DFT results

Crystal & Symmetry & Theory & Result \\
\hline
La$_{3}$Cu$_{2}$Al$_{3}$ & Cmcm & r2SCAN & first-neighbor distance r(Cu–Al) 2.53 Å; first-neighbor distance r(La–Cu) 3.08 Å; first-neighbor distance r(La–Al) 3.10 Å \\
La$_{2}$IrPd$_{3}$Ga$_{4}$ & P$\bar{4}$m2 & r2SCAN & La 5d PDOS at E$_{F}$ (states/eV/La atom) 0.89; La 4f PDOS at E$_{F}$ (states/eV/La atom) 0.10; Ir 5d PDOS at E$_{F}$ (states/eV/Ir atom) 0.58; Pd 4d PDOS at E$_{F}$ (states/eV/Pd atom) 0.25; Ga 4s PDOS at E$_{F}$ (states/eV/Ga atom) 0.051; Ga 4p PDOS at E$_{F}$ (states/eV/Ga atom) 0.61 \\
KIn$_{3}$Cr$_{2}$O$_{8}$(OH)$_{6}$ & R$\bar{3}$m & HSE06 & computed smallest valence-to-conduction band separation at the same k-point 4.07 eV; computed energy gap including spin-orbit interaction 4.06 eV \\
K$_{2}$YNb$_{5}$O$_{15}$ & P4/mbm & r2SCAN & DOS effective mass m$_{d}$* of the conduction band 2.8 m0; effective density of states at the conduction band edge at 300 K 1.2e+20 cm⁻³; energy difference between the first and second conduction bands 0.00 eV; hole mass 4.4 m0; hole density-of-states effective mass 6.3 m0; hole effective density of states (Nv) at 300 K 4e+20 cm⁻³ \\
V$_{2}$OF$_{5}$ & C2 & r²SCAN+U & energy above the hull (EAH) 0.0 meV/atom; density 3.51 g/cm3 \\
TaFeRuIr & Pmmm & r2SCAN & D(E$_{F}$) with spin-orbit interaction 0.61 per eV per atom; cohesion energy calculated with SO coupling 6.53 eV per atom \\
Ca$_{3}$Pt$_{4}$In$_{7}$ & C2/m & r2SCAN & D(E$_{F}$) with spin-orbit interaction 0.38 per eV per atom \\
PbSe$_{2}$O$_{5}$ & P2$_{1}$/c & r2SCAN & hole effective mass along a 1.0 m0; hole effective mass along the b axis 2.8 m0; out-of-plane hole effective mass (⊥ ab) 3.7 m0 \\